* NaH3N2C2O3 [No. 11], arsenic atom occupying an oxygen lattice site (site 1 of 3), 1/12 substitution: GGA-PBEsol net μ_spin per cell 1 μB, maximum atom-resolved spin moment 0.235 μB
* CaMgIn [No. 157], neutral magnesium antisite on the calcium site, 27-atom supercell: r²SCAN mean radial displacement of the defect's first coordination shell (positive outward) -0.100 Å, greatest distance moved by any host atom 0.282 Å
* Nb2W2Ge3Si5 [No. 25], bismuth atom occupying a germanium lattice site (site 2 of 3), 1/6 substitution: vdW-DF-cx (remark: doubtful: it includes the strain energy of another functional's geometry) substitutional energy 2.5 eV
* Cu3SbTe4 [No. 31]: r²SCAN atomic volume 28 Å3/atom
* Au6Zn8Ga [No. 148], (10-11) slab, 11.9 Å thick film: HSE (remark: doubtful: the cells may differ in a second way, such as a distortion that only some of them made, so their differences needn't come from the stated change) average DOS within approximately ±0.2 eV of the Fermi level 0.232 states/eV per atom
* AcAt3 [P63/m], (0001) surface, 9.8 Å film: sX-LDA electron affinity 3.1 eV
* BaPdSn3, (100)-oriented film, about 10 Å thick, with gold in place of the outermost palladium: LDA (remark: doubtful) average DOS within approximately ±0.2 eV of the Fermi level 0.358 states/eV per atom
* MgIn2SnO6 [No. 146], neutral magnesium vacancy defect, 40-atom supercell, elemental reference states: GAM formation energy 7.9 eV